Calculated properties

crystal, space group, functional, Eg (r2SCAN+SOC) [eV]
phosphorus oxynitride, "I2_12_12_1, #24", r2SCAN + SOC, 5.81